Simulation summary

crystal & case & functional & remark & result \\
\hline
amorphous In-Ga-Zn-O (In:Ga:Zn = 2:1:3) & O atom (bonded to 1 In and 2 Ga; 2.56 Å from the defect) at interstitial H (charge -1; as a hydroxyl; nearest metals Zn at 2.5 Å, Zn at 2.6 Å, In at 2.8 Å, Ga at 3.0 Å and In at 3.2 Å) & HSE06 on r2SCAN geometries & such values missed their lab check; a learned potential made the glass; it may ionize in a larger cell; metals trap two of the electrons, and in HSE06 such forms are almost never as stable as charge +1; includes a lasting rearrangement of the glass & NQCC C_Q for ¹⁷O 5.22 MHz \\
amorphous oxide of In and Ga in the atomic ratio 1:5 & O atom (bonded to 3 Ga; 2.75 Å from the defect) at interstitial H (charge -1; as H on metal; nearest metals Ga at 1.5 Å, Ga at 2.2 Å, Ga at 2.6 Å, Ga at 3.2 Å and Ga at 3.3 Å) & HSE06 on r2SCAN geometries & such values missed their lab check; a learned potential made the glass; usually not the lowest form at this charge & NQCC C_Q for ¹⁷O 2.99 MHz \\
amorphous oxide of Ga and Zn in the atomic ratio 1:1 & O atom (bonded to 1 Ga and 3 Zn at 1.89 to 2.02 Å), defect-free, quenched sample 8 & r2SCAN with semicore states & such values missed their lab check; a learned potential made the glass & NQCC C_Q for ¹⁷O -2.63 MHz \\
amorphous In-Ga oxide (In:Ga = 1:2) & O atom (bonded to 2 In and 1 Ga; 3.89 Å from the defect) at interstitial H (charge -1; as H on metal; nearest metals Ga at 1.8 Å, In at 2.0 Å, In at 2.7 Å, Ga at 3.2 Å and In at 3.4 Å) & LAK on r2SCAN geometries & such values missed their lab check; a learned potential made the glass; usually not the lowest form at this charge & NQCC C_Q for ¹⁷O 5.58 MHz \\
amorphous In-Ga-Zn-O (In:Ga:Zn = 1:3:6) & O atom (bonded to 1 In and 3 Zn; to 1 In, 1 Ga and 2 Zn without the defect; 3.96 Å from the defect) at an O vacancy (charge +2; the missing O was bonded to 1 Ga and 2 Zn; nearest metals Zn at 2.3 Å, Zn at 2.4 Å, Zn at 2.9 Å, Ga at 3.0 Å and Ga at 3.1 Å) & HSE06 on r2SCAN geometries & such values missed their lab check; a learned potential made the glass; includes a lasting rearrangement of the glass & NQCC C_Q for ¹⁷O 1.04 MHz \\
amorphous In-Ga-Zn-O (In:Ga:Zn = 10:1:1) & O atom (bonded to 2 In and 1 Ga; 2.61 Å from the defect) at interstitial H (charge -1; as H on metal; nearest metals In at 1.8 Å, Zn at 2.2 Å, In at 2.8 Å, In at 3.2 Å and In at 3.2 Å) & HSE06 on r2SCAN geometries & such values missed their lab check; a learned potential made the glass; usually not the lowest form at this charge; includes a lasting rearrangement of the glass & NQCC C_Q for ¹⁷O 5.27 MHz \\
amorphous Ga-Zn oxide (Ga:Zn = 5:1) & O atom (bonded to 1 Ga and 2 Zn; 2.72 Å from the defect) at an O vacancy with one H 2.9 Å away (charge -1; as H on metal; the missing O was bonded to 3 Ga; the metals nearest to the vacant site are Ga at 1.5 Å, Ga at 1.6 Å, Ga at 2.1 Å, Ga at 3.1 Å and Ga at 3.5 Å) & LAK on r2SCAN geometries & such values missed their lab check; a learned potential made the glass; metals trap two of the electrons & NQCC C_Q for ¹⁷O 5.06 MHz \\
amorphous oxide of In and Zn in the atomic ratio 2:1 & O atom (bonded to 3 In and 1 Zn at 1.97 to 2.35 Å), defect-free, quenched sample 6 & r2SCAN with semicore states & such values missed their lab check; a learned potential made the glass & NQCC C_Q for ¹⁷O 5.40 MHz \\
amorphous In-Ga-Zn-O (In:Ga:Zn = 1:2:1) & O atom (bonded to 1 In, 1 Ga and 2 Zn at 1.96 to 2.20 Å), defect-free, quenched sample 8 & LAK on r2SCAN geometries & such values missed their lab check; a learned potential made the glass; the sign means little, as η is near 1 & NQCC C_Q for ¹⁷O -2.22 MHz \\
amorphous In-Ga-Zn-O (In:Ga:Zn = 4:1:1) & O atom (bonded to 3 In and 1 Zn; 3.54 Å from the defect) at interstitial H (charge -1; as H on metal; nearest metals In at 1.8 Å, In at 2.1 Å, Zn at 3.0 Å, In at 3.1 Å and In at 3.4 Å) & r²SCAN & such values missed their lab check; a learned potential made the glass; usually not the lowest form at this charge & NQCC C_Q for ¹⁷O -1.31 MHz; electric field gradient asymmetry parameter 0.89 \\
amorphous oxide of Ga and Zn in the atomic ratio 1:5 & O atom (neighbours Ga at 1.88 Å (which has 4 O), Zn at 1.97 Å (4 O), Zn at 2.01 Å (3 O), Zn at 2.03 Å (4 O); 3.19 Å from the defect) at an O vacancy (charge +2; the missing O was bonded to 2 Ga and 1 Zn; nearest metals Zn at 2.3 Å, Ga at 2.9 Å, Ga at 2.9 Å, Zn at 3.0 Å and Zn at 3.2 Å) & LAK on r2SCAN geometries & such values missed their lab check; a learned potential made the glass; includes a lasting rearrangement of the glass & NQCC C_Q for ¹⁷O 1.27 MHz; electric field gradient asymmetry parameter 0.53 \\
amorphous oxide of In and Zn in the atomic ratio 5:1 & O atom (bonded to 4 In; 3.72 Å from the defect) at an O vacancy holding one H (charge +1; as H on metal; the missing O was bonded to 3 In and 1 Zn; nearest metals In at 2.1 Å, In at 2.2 Å, In at 2.6 Å, Zn at 3.3 Å and In at 3.4 Å) & r²SCAN & such values missed their lab check; a learned potential made the glass & NQCC C_Q for ¹⁷O -2.37 MHz; electric field gradient asymmetry parameter 0.78 \\
amorphous Ga-Zn oxide (Ga:Zn = 2:1) & O atom (bonded to 2 Ga; 3.78 Å from the defect) at an O vacancy holding one H (charge +1; as H on metal; the missing O was bonded to 2 Ga and 1 Zn; nearest metals Ga at 1.6 Å, Zn at 2.4 Å, Ga at 2.4 Å, Ga at 3.1 Å and Ga at 3.1 Å) & LAK on r2SCAN geometries & such values missed their lab check; a learned potential made the glass & NQCC C_Q for ¹⁷O -5.39 MHz \\
amorphous oxide of In and Zn in the atomic ratio 1:2 & O atom (bonded to 2 In and 2 Zn; 3.46 Å from the defect) at an O vacancy holding one H (charge +1; as H on metal; the missing O was bonded to 2 In and 1 Zn; nearest metals Zn at 1.8 Å, In at 2.0 Å, In at 2.3 Å, In at 3.2 Å and Zn at 3.5 Å) & HSE06 on r2SCAN geometries & such values missed their lab check; a learned potential made the glass & NQCC C_Q for ¹⁷O 1.80 MHz \\
amorphous In-Ga-Zn-O (In:Ga:Zn = 1:1:2) & O atom (bonded to 1 In, 1 Ga and 1 Zn; 3.04 Å from the defect) at interstitial H (charge -1; as H on metal; nearest metals Zn at 1.7 Å, In at 2.0 Å, In at 2.8 Å, Zn at 3.1 Å and Ga at 3.4 Å) & HSE06 on r2SCAN geometries & such values missed their lab check; a learned potential made the glass; usually not the lowest form at this charge & NQCC C_Q for ¹⁷O 4.59 MHz \\
amorphous oxide of In and Zn in the atomic ratio 1:5 & O atom (bonded to 2 In and 2 Zn; 3.82 Å from the defect) at an O vacancy with one H 4.0 Å away (charge -1; as H on metal; the missing O was bonded to 4 Zn; the metals nearest to the vacant site are In at 1.9 Å, Zn at 2.0 Å, Zn at 2.0 Å, Zn at 2.0 Å and In at 3.2 Å) & r²SCAN & such values missed their lab check; a learned potential made the glass; it may ionize in a larger cell; metals trap two of the electrons, and in HSE06 such forms are almost never as stable as charge +1; the sign means little, as η is near 1 & NQCC C_Q for ¹⁷O -2.81 MHz; electric field gradient asymmetry parameter 0.98 \\
amorphous In-Ga-Zn oxide (In:Ga:Zn = 1:4:1) & O atom (bonded to 1 In and 2 Ga; 3.31 Å from the defect) at an O vacancy holding one H (charge +1; as H on metal; the missing O was bonded to 1 In, 1 Ga and 2 Zn; nearest metals Zn at 1.9 Å, Zn at 1.9 Å, In at 2.2 Å, Ga at 2.5 Å and Ga at 3.6 Å) & r²SCAN & such values missed their lab check; a learned potential made the glass & NQCC C_Q for ¹⁷O 5.03 MHz; electric field gradient asymmetry parameter 0.59 \\
reduced-density amorphous InGaZnO$_4$ (ρ = 5.24 g cm⁻³) & O atom (bonded to 2 In and 2 Zn; 3.21 Å from the defect) at an O vacancy holding one H (charge -1; as H on metal; the missing O was bonded to 2 In and 1 Zn; nearest metals In at 1.5 Å, In at 1.8 Å, Zn at 2.1 Å, Ga at 3.3 Å and Zn at 3.5 Å) & r²SCAN & such values missed their lab check; a learned potential made the glass; it may ionize in a larger cell; metals trap two of the electrons, and in HSE06 such forms are almost never as stable as charge +1 & NQCC C_Q for ¹⁷O -3.84 MHz; electric field gradient asymmetry parameter 0.35 \\
amorphous In-Ga-Zn-O (In:Ga:Zn = 2:3:1) & O atom (bonded to 2 Ga and 1 Zn at 1.84 to 1.95 Å), defect-free, quenched sample 3 & LAK on r2SCAN geometries & such values missed their lab check; a learned potential made the glass & NQCC C_Q for ¹⁷O 4.57 MHz \\
In$_2$O$_3$ in the amorphous state & O atom (bonded to 4 In; 3.87 Å from the defect) at interstitial H (charge +1; as a hydroxyl; nearest metals In at 2.4 Å, In at 2.7 Å, In at 2.7 Å, In at 2.8 Å and In at 2.8 Å) & LAK on r2SCAN geometries & such values missed their lab check; a learned potential made the glass & NQCC C_Q for ¹⁷O 3.03 MHz \\
amorphous In-Ga-Zn oxide (In:Ga:Zn = 5:1:6) & O atom (bonded to 3 In and 1 Zn; 3.17 Å from the defect) at an O vacancy with one H 2.0 Å away (charge -1; as H on metal; the missing O was bonded to 1 In, 1 Ga and 1 Zn; the metals nearest to the vacant site are Zn at 1.6 Å, Ga at 1.7 Å, In at 2.3 Å, Zn at 3.4 Å and In at 3.4 Å) & r²SCAN & such values missed their lab check; a learned potential made the glass; it may ionize in a larger cell; metals trap two of the electrons, and in HSE06 such forms are almost never as stable as charge +1 & NQCC C_Q for ¹⁷O 1.94 MHz; electric field gradient asymmetry parameter 0.74 \\
amorphous In-Zn oxide (In:Zn = 1:3) & O atom (bonded to 2 In and 2 Zn; 3.63 Å from the defect) at an O vacancy holding one H (charge +1; as H on metal; the missing O was bonded to 3 In and 1 Zn; nearest metals In at 2.0 Å, In at 2.3 Å, Zn at 2.6 Å, In at 2.7 Å and In at 3.6 Å) & r²SCAN & such values missed their lab check; a learned potential made the glass; the sign means little, as η is near 1 & NQCC C_Q for ¹⁷O 2.54 MHz; electric field gradient asymmetry parameter 0.93 \\
amorphous oxide of In and Ga in the atomic ratio 2:1 & O atom (bonded to 2 In and 1 Ga at 1.86 to 2.07 Å), defect-free, quenched sample 8 & r2SCAN with semicore states & such values missed their lab check; a learned potential made the glass & NQCC C_Q for ¹⁷O 5.41 MHz \\
amorphous In-Ga-Zn-O (In:Ga:Zn = 5:1:3) & O atom (bonded to 3 In and 1 Zn; 3.17 Å from the defect) at interstitial H (charge -1; as a hydroxyl; nearest metals Zn at 2.6 Å, In at 2.6 Å, Ga at 2.6 Å, Zn at 2.6 Å and Ga at 2.7 Å) & r²SCAN & such values missed their lab check; a learned potential made the glass; it may ionize in a larger cell; metals trap two of the electrons, and in HSE06 such forms are almost never as stable as charge +1; includes a lasting rearrangement of the glass & NQCC C_Q for ¹⁷O 2.28 MHz; electric field gradient asymmetry parameter 0.53 \\
Ga$_2$O$_3$ in the amorphous state & O atom (bonded to 3 Ga; 3.43 Å from the defect) at an O vacancy (charge +2; the missing O was bonded to 3 Ga; nearest metals Ga at 1.8 Å, Ga at 2.5 Å, Ga at 2.5 Å, Ga at 2.5 Å and Ga at 3.1 Å) & LAK on r2SCAN geometries & such values missed their lab check; a learned potential made the glass; includes a lasting rearrangement of the glass & NQCC C_Q for ¹⁷O 5.83 MHz \\
amorphous In-Ga-Zn oxide (In:Ga:Zn = 3:2:1) & O atom (bonded to 3 In and 1 Zn; 3.59 Å from the defect) at an O vacancy holding one H (charge -1; as H on metal; the missing O was bonded to 1 In, 2 Ga and 1 Zn; nearest metals Ga at 1.8 Å, In at 1.9 Å, Ga at 2.3 Å, Zn at 2.3 Å and Ga at 3.5 Å) & HSE06 on r2SCAN geometries & such values missed their lab check; a learned potential made the glass; metals trap two of the electrons, and in HSE06 such forms are almost never as stable as charge +1 & NQCC C_Q for ¹⁷O 2.58 MHz \\
amorphous oxide of In and Ga in the atomic ratio 3:1 & O atom (bonded to 3 In and 1 Ga at 1.92 to 2.49 Å), defect-free, quenched sample 8 & LAK on r2SCAN geometries & such values missed their lab check; a learned potential made the glass & NQCC C_Q for ¹⁷O 2.51 MHz \\